Computed values

crystal  symmetry  case  theory  remark  result  expt.
trigonal PdZnSrF6  P312  -  r2SCAN  -  energy above the hull (EAH) 42 meV/atom; cohesive energy per atom 4.12 eV/atom; density ρ 4.58 g/cm3  -
olivine manganese orthogermanate  -  -  r²SCAN+U  -  effective mass of holes in the b direction 2.5 m0; a-axis hole effective mass 5.6 m0; effective hole mass along the crystallographic c axis 8.8 m0  -
Hf3Pd2CuAl3  P-62m  -  r2SCAN  metallic, and in good metals electrons carry most of the heat  K/G 2.80; longitudinal wave velocity 4.75 km/s; transverse elastic wave velocity vt 2.34 km/s; average sound velocity 2.62 km/s; Debye temperature θD 304 K; lower limit of lattice thermal conductivity 0.80 W m⁻¹ K⁻¹  -
tetragonal Ir3CoLa2P4  P-4m2  -  r2SCAN  -  La 5d projected DOS at the Fermi level (states/eV per La atom) 0.51; La 4f projected DOS at the Fermi level (states/eV per La atom) 0.091; Co 3d projected DOS at the Fermi level (states/eV per Co atom) 0.64; Ir 5d projected DOS at the Fermi level (states/eV per Ir atom) 0.34; P 3p projected DOS at the Fermi level (states/eV per P atom) 0.23  -
Ag2P2O7  C2/m  -  r2SCAN  -  4d orbital population per Ag atom (occupied states) 9.4; centre of gravity of the occupied Ag 4d states with respect to the top of the valence band -2.63 eV; 3p orbital population per P atom (occupied states) 1.1; centre of gravity of the occupied P 3p states with respect to the top of the valence band -6.05 eV; 2p orbital population per O atom (occupied states) 5.0; centre of gravity of the occupied O 2p states with respect to the top of the valence band -3.69 eV  -
triclinic Gd10C4Cl17  P-1  -  r²SCAN+rVV10  -  elastic modulus c24 3.7 GPa; elastic modulus c25 -0.3 GPa; elastic modulus c26 -12.6 GPa; elastic modulus c34 -9.6 GPa; elastic modulus c35 -6.3 GPa; elastic modulus c36 2.7 GPa  -
Y2Fe3Co  R-3m  -  r2SCAN  -  plasma frequency 2.96 eV; rms Fermi velocity ⟨v_F²⟩^(1/2) 4.49 ×10⁵ m/s; product of electrical resistivity ρ and carrier mean free path λ 28.1 ×10⁻¹⁶ Ω m²; lowest plasma frequency ωp 2.95 eV; plasma frequency along the direction where it is highest 2.97 eV; resistivity scaling figure of merit ρλ for the best axis 27.6 ×10⁻¹⁶ Ω m²  -
Na3Dy3HfS8  R-3m  -  r2SCAN  -  electron eff. mass (ab plane) 0.50 m0; electron effective mass along the c axis 1.8 m0  -
monoclinic SnHfNa2Te4  P2/m  -  r²SCAN+rVV10  -  Hf 5d projected DOS at the Fermi level (states/eV per Hf atom) 0.16; Sn 5s projected DOS at the Fermi level (states/eV per Sn atom) 0.034; Sn 5p projected DOS at the Fermi level (states/eV per Sn atom) 0.002; Te 5s projected DOS at the Fermi level (states/eV per Te atom) 0.001; Te 5p projected DOS at the Fermi level (states/eV per Te atom) 0.022  -
orthorhombic AgMgSr  Pnma  -  r2SCAN  -  plasma frequency 3.91 eV; rms Fermi velocity ⟨v_F²⟩^(1/2) 5.28 ×10⁵ m/s; product of electrical resistivity ρ and carrier mean free path λ 18.8 ×10⁻¹⁶ Ω m²; lowest plasma frequency ωp 3.33 eV; plasma frequency along the direction where it is highest 4.56 eV; resistivity scaling figure of merit ρλ for the best axis 14.4 ×10⁻¹⁶ Ω m²  -
monoclinic C5H6N4OS  C2/c  -  r²SCAN+rVV10  -  me* (14° from [10−1]) 1.5 m0; electron effective mass me* at 20° from the (001) normal 3.5 m0; electron m* (∥ b) 5.0 m0  -
PbO  Pmn21  -  r²SCAN+rVV10  -  energy above the hull (EAH) 35 meV/atom; cohesive energy per atom 4.21 eV/atom; density ρ 9.86 g/cm3; SOC-corrected formation energy -1.118 eV/atom  PbO (phase not stated): cohesive energy 661.5 kJ/mol (298.15 K, atomisation enthalpy at 298 K), density 9.3 g/cm³, formation enthalpy -1.129 eV/atom (298 K)
monoclinic Np3Na2RbS8  Cm  -  r²SCAN+rVV10 shifted to the HSE06 gap  -  static index of refraction (electronic only) 2.47; high-frequency dielectric constant ε∞ 6.11; real part of the complex refractive index at 589 nm 2.21; double refraction at long wavelengths 0.502; birefringence (λ = 589 nm) 0.464; energy at which direct absorption first reaches 1 per micrometre 1.37 eV  -
Li3LaAs2  P-3m1  -  r2SCAN  -  magnitude of the As quadrupole coupling constant 7.37 MHz; maximum arsenic nuclear quadrupole resonance (NQR) frequency 3.69 MHz  -
Cs3ScNp2S6  C2/m  -  r²SCAN+rVV10  -  energy above the hull (EAH) 12 meV/atom; cohesive energy per atom 4.85 eV/atom; density ρ 5.35 g/cm3; SOC-corrected formation energy -1.912 eV/atom  -
BaSr2Ca5  Pbam  -  r2SCAN  -  distance between nearest calcium atoms 3.96 Å; Sr–Ca nearest-neighbor distance 3.98 Å; Ba–Ca nearest-neighbor distance 4.02 Å  -
Ag2SnGeS4  Pmn21  -  r2SCAN  -  effective mass of electrons 0.76 m0  -
trigonal Sn2BiBa3O9  P-3m1  119Sn Mössbauer parameters  r2SCAN  -  δ(Sn) relative to CaSnO3 or SnO2 0.28 mm/s; ΔEQ(Sn) 0.04 mm/s; EFG Vzz (Sn) -0.51 ×10²¹ V/m²; quadrupole asymmetry parameter for tin 0.00  -
Y2Ru2Si  C2/c  99Ru Mössbauer spectrum  r2SCAN  -  Ru isomer shift δ (vs. Ru metal) 0.04 mm/s; quadrupole coupling eQV_zz at the Ru site -1.03 mm/s; EFG Vzz (Ru) -13.3 ×10²¹ V/m²; quadrupole asymmetry parameter for ruthenium 0.53  -
tetragonal Al2Ni5Zr  I4/mmm  -  r2SCAN  -  B0 180 GPa  -
monoclinic U2PaNa3N6  C2/m  -  r2SCAN  -  electron effective mass for density of states calculations 11 m0; effective density of states in the conduction band at 300 K 9e+20 cm^-3; gap to the next-higher conduction band in the same spin channel 0.00 eV; effective mass of holes 20 m0; hole density-of-states effective mass 22 m0; Nv at 300 K 2.6e+21 cm^-3  -
monoclinic FeBr2·4H2O  P21/c  -  r²SCAN+U+rVV10  -  average partial charge on iron by Bader partitioning 1.48 e; average partial charge on oxygen by Bader partitioning -1.24 e; average partial charge on hydrogen by Bader partitioning 0.61 e; average partial charge on bromine by Bader partitioning -0.70 e  -
tetragonal Ga5RuZr  P4/mmm  -  r2SCAN  -  Zr 4d projected DOS at the Fermi level (states/eV per Zr atom) 0.50; Ru 4d projected DOS at the Fermi level (states/eV per Ru atom) 0.59; Ga 4s projected DOS at the Fermi level (states/eV per Ga atom) 0.032; Ga 4p projected DOS at the Fermi level (states/eV per Ga atom) 0.20  -
K4BiNp3S8  R-3m  -  r²SCAN+rVV10  -  calculated Eg 0.75 eV  -